Simulation summary

single W adatom on the Mo(110) surface alloy with 25 at.% Ge in the outermost layer
functional: r2SCAN+rVV10
remark: the added element's arrangement is assumed
distance to the nearest Mo atom (at the easiest hop's saddle): 2.27 Å
height above the clean surface's outermost atom (at the easiest hop's saddle): 1.49 Å
Bader charge (at the easiest hop's saddle): -0.07 e
magnitude of its Hirshfeld spin moment (at the easiest hop's saddle): 0.00 μB